Calculated properties

formula	symmetry	system	functional	remark	result
β-Ga2O3	C2/m	Be on Ga's site next to Li on Ga's site, charge -2, spin 1/2, on the Ga site with 4 O at a mean 1.84 Å and the Ga site with 6 O at a mean 2.00 Å, about C1 symmetry, nucleus: O with 3 Ga at 1.86 to 1.95 Å, 2.67 Å from the atom with the most spin	HSE06 hybrid DFT	-	¹⁷O principal hyperfine coupling constant (smallest in magnitude) -3.41 MHz; ¹⁷O A-tensor eigenvalue of intermediate magnitude -3.44 MHz; ¹⁷O principal hyperfine coupling constant (largest in magnitude) -34.8 MHz; core-polarisation term of the isotropic ¹⁷O HFCC 8.67 MHz
one Ca atom on a free-standing 1H-MoSe2 monolayer with a top-bottom Se vacancy pair at the closest possible separation	-	-	r2SCAN+rVV10	not checked against measurements	E_b for penetration through the sheet, from the landing site 3.59 eV